Computed values

Mo₂Ti (I4/mmm, tetragonal); PET-OMat-S (machine-learned potential); volume 15.8 Å³/atom